First-principles data

* orthorhombic BaCl2 (space group Pnma), (010) surface, 9.4 Å film: DFT (PBE) nearest-neighbor distance averaged over all atoms 3.070 angstrom, height difference between the highest and lowest nuclei in the film 8.271 angstrom, shortest nearest-neighbor distance 3.041 angstrom
* CuZnS2 (space group Pmc21), (010) surface, 19.5 Å film: DFT (PBE) nearest-neighbor distance averaged over all atoms 2.279 angstrom, height difference between the highest and lowest nuclei in the film 17.53 angstrom, shortest nearest-neighbor distance 2.227 angstrom
* MgCdSe2 (space group No. 166), (11-20)-oriented surface, 7.9-Å-thick slab: DFT (PBEsol) nearest-neighbor distance averaged over all atoms 2.597 angstrom, height difference between the highest and lowest nuclei in the film 6.210 angstrom, shortest nearest-neighbor distance 2.545 angstrom
* Ga4PAs3 (space group No. 8), (010)-oriented surface, 10.1-Å-thick slab: DFT (PBE) nearest-neighbor distance averaged over all atoms 2.421 angstrom, height difference between the highest and lowest nuclei in the film 8.614 angstrom, shortest nearest-neighbor distance 2.347 angstrom
* HgZnF4 (space group No. 65), (100)-oriented surface, 3.5-Å-thick slab: DFT-LDA nearest-neighbor distance averaged over all atoms 2.076 angstrom, height difference between the highest and lowest nuclei in the film 2.384 angstrom, shortest nearest-neighbor distance 2.022 angstrom
* NaInTe2 (space group No. 140), (101)-oriented surface, 10.8-Å-thick slab: DFT (PBEsol) nearest-neighbor distance averaged over all atoms 2.891 angstrom, height difference between the highest and lowest nuclei in the film 9.092 angstrom, shortest nearest-neighbor distance 2.641 angstrom
* ilmenite-type lithium niobate (space group No. 148), (10-11)-oriented surface, 13.0-Å-thick slab: DFT (PBE) nearest-neighbor distance averaged over all atoms 1.903 angstrom, height difference between the highest and lowest nuclei in the film 12.32 angstrom, shortest nearest-neighbor distance 1.767 angstrom
* Ga2SeS (space group R3m), sheet, 2 layers: PBE+D3(BJ) nearest-neighbor distance averaged over all atoms 2.419 angstrom, geometric thickness (center to center of the outermost atoms) 12.60 angstrom, average spacing between adjacent layers 7.851 angstrom
* Fe2P-type Pt2Ge (space group P-62m), (10-10) surface, 17.6 Å film: DFT (PBEsol) nearest-neighbor distance averaged over all atoms 2.481 angstrom, height difference between the highest and lowest nuclei in the film 15.84 angstrom, shortest nearest-neighbor distance 2.366 angstrom
* alpha-GeSe (space group Pnma), sheet, 4 layers: rev-vdW-DF2 nearest-neighbor distance averaged over all atoms 2.569 angstrom, geometric thickness (center to center of the outermost atoms) 19.14 angstrom, average spacing between adjacent layers 5.514 angstrom
* TiMoN2 (space group No. 164), (10-10)-oriented surface, 9.9-Å-thick slab: DFT (PBE) nearest-neighbor distance averaged over all atoms 2.088 angstrom, height difference between the highest and lowest nuclei in the film 8.690 angstrom, shortest nearest-neighbor distance 1.974 angstrom
* NbRu2Al (space group P4/mmm), (110) surface, 8.8 Å film: DFT (PBE) nearest-neighbor distance averaged over all atoms 2.606 angstrom, height difference between the highest and lowest nuclei in the film 6.741 angstrom, shortest nearest-neighbor distance 2.545 angstrom
* wurtzite indium nitride (space group No. 186), (10-10)-oriented surface, 12.3-Å-thick slab: DFT (PBEsol) nearest-neighbor distance averaged over all atoms 2.104 angstrom, height difference between the highest and lowest nuclei in the film 10.21 angstrom, shortest nearest-neighbor distance 2.034 angstrom
* NbSnS2Se2 (space group No. 8), two-dimensional crystal, 2-layer: PBE+D3(BJ) nearest-neighbor distance averaged over all atoms 2.528 angstrom, geometric thickness (center to center of the outermost atoms) 8.958 angstrom, average spacing between adjacent layers 5.786 angstrom
* beta-lithium gallate, (100)-oriented surface, 8.1-Å-thick slab: DFT (PBEsol) nearest-neighbor distance averaged over all atoms 1.807 angstrom, height difference between the highest and lowest nuclei in the film 6.292 angstrom, shortest nearest-neighbor distance 1.761 angstrom
* Fe2CoNi (space group No. 123), (110)-oriented surface, 8.2-Å-thick slab: DFT (PBE) nearest-neighbor distance averaged over all atoms 2.414 angstrom, height difference between the highest and lowest nuclei in the film 6.393 angstrom, shortest nearest-neighbor distance 2.390 angstrom